Relaxed structures from a DFT study of the aqueous cleavage of the B-O bond of B(OH)F-OSi(OH)3 (a cluster model of borosilicate glass) by HF with HCl; 3 further explicit waters, its parts already together

They can include metastable forms and fragments. Learned potentials proposed many of the starting structures.

The reactants' complex (1 B, 1 Cl, 2 F, 12 H, 8 O and 1 Si atoms, singlet), relaxed in B3LYP-D4 in a continuum of water:
25
pbc="F F F"
O -1.554 -1.079 0.84
Si -0.091 -1.362 1.553
O 0.858 -2.348 0.696
O -0.232 -2.097 2.998
O 0.526 0.139 1.639
B 0.714 1.255 2.39
O 0.741 2.5 1.88
F 0.899 1.124 3.726
F 0.229 2.347 -0.704
Cl 1.365 -1.683 -2.271
O -1.341 -0.37 -3.108
O -1.783 0.865 -0.945
O 2.122 1.055 -1.339
H -2.149 -1.824 0.659
H 1.019 -2.16 -0.262
H -0.768 -1.693 3.696
H 0.551 2.516 0.908
H -1.735 0.161 -0.229
H -0.508 -0.867 -2.914
H 1.238 1.647 -1.052
H -2.011 -1.049 -3.294
H -0.983 1.487 -0.823
H -1.643 0.364 -1.848
H 1.848 0.127 -1.641
H 2.688 0.943 -0.553

The products' complex (1 B, 1 Cl, 2 F, 12 H, 8 O and 1 Si atoms, singlet), relaxed in B3LYP-D4 in a continuum of water:
25
pbc="F F F"
O -2.025 2.101 -2.761
Si -1.577 1.272 -1.431
O -2.558 1.707 -0.217
O -1.522 -0.355 -1.648
O 0.019 1.596 -1.178
B 1.687 -1.488 -0.806
O 1.944 -0.015 -0.401
F 2.673 -2.228 -0.153
F 1.84 -1.518 -2.196
Cl -2.597 0.025 2.322
O 0.379 -1.921 -0.386
O 1.987 0.222 2.247
O -0.049 -1.454 2.044
H -2.953 2.355 -2.878
H -2.565 1.168 0.62
H -2.35 -0.842 -1.775
H 2.019 0.113 0.592
H 1.809 1.112 2.596
H 0.092 -1.688 1.025
H 0.692 -0.813 2.263
H -0.336 -1.453 -0.876
H 2.787 -0.087 2.703
H 0.305 2.521 -1.12
H 1.227 0.616 -0.72
H -0.929 -0.945 2.134

An intermediate (1 B, 1 Cl, 2 F, 12 H, 8 O and 1 Si atoms, singlet), relaxed in B3LYP-D4 in a continuum of water:
25
pbc="F F F"
O -1.703 2.25 0.38
Si -0.069 2.214 0.366
O 0.482 3.367 1.375
O 0.545 2.454 -1.128
O 0.392 0.751 0.955
B 1.645 0.026 0.854
O 1.534 -1.038 -0.252
F 1.909 -0.679 2.029
F 2.713 0.852 0.505
Cl -2.792 -0.164 -1.383
O 0.217 -0.066 -2.262
O 0.036 -3.062 0.634
O -1.518 -1.037 1.151
H -2.171 1.62 -0.213
H 0.27 4.296 1.204
H 0.495 1.683 -1.737
H 1.05 -1.861 0.051
H 0.372 -3.577 1.387
H 0.417 -0.36 -3.165
H -0.754 -0.201 -2.131
H -0.808 -0.311 1.2
H 1.054 -0.709 -1.089
H -0.276 -3.712 -0.019
H -1.005 -1.9 0.994
H -2.035 -0.836 0.296

An intermediate (1 B, 1 Cl, 2 F, 12 H, 8 O and 1 Si atoms, singlet), relaxed in B3LYP-D4 in a continuum of water:
25
pbc="F F F"
O 1.229 1.288 1.041
Si -0.237 1.924 0.619
O -0.513 3.374 1.313
O -0.146 2.204 -0.997
O -1.312 0.838 1.075
B -2.013 -0.358 0.688
O -1.073 -1.518 0.671
F -3.05 -0.625 1.615
F -2.589 -0.216 -0.603
Cl 2.969 -2.652 -0.169
O 0.697 0.254 -2.732
O 1.222 -1.211 1.769
O 0.369 -1.9 -1.477
H 2.052 1.768 0.859
H -0.785 3.415 2.242
H -0.816 2.763 -1.42
H -1.535 -2.356 0.833
H 1.863 -1.724 1.165
H 0.145 0.287 -3.529
H 0.386 0.997 -2.16
H 0.493 -1.001 -2.003
H 0.272 -1.42 1.431
H 1.345 -0.23 1.549
H 1.268 -2.169 -1.099
H -0.241 -1.732 -0.682

An intermediate (1 B, 1 Cl, 2 F, 12 H, 8 O and 1 Si atoms, singlet), relaxed in B3LYP-D4 in a continuum of water:
25
pbc="F F F"
O -1.528 2.344 0.144
Si 0.052 1.985 0.161
O 0.776 3.208 0.938
O 0.728 1.749 -1.293
O 0.178 0.555 1.055
B 1.456 -0.107 1.573
O 1.461 -1.508 1.213
F 1.493 0.065 2.961
F 2.52 0.554 0.952
Cl -3.228 0.088 -1.163
O -0.436 -0.484 -2.356
O 0.859 -2.272 -1.079
O -1.854 -0.759 1.46
H -2.152 1.72 -0.304
H 1.743 3.267 0.953
H 0.404 0.972 -1.81
H 1.015 -2.072 1.864
H 1.683 -2.446 -1.568
H -0.466 -0.628 -3.316
H -1.379 -0.383 -2.06
H -0.728 -0.036 1.257
H 1.114 -1.919 -0.11
H 0.327 -1.556 -1.6
H -1.628 -1.704 1.483
H -2.408 -0.632 0.644
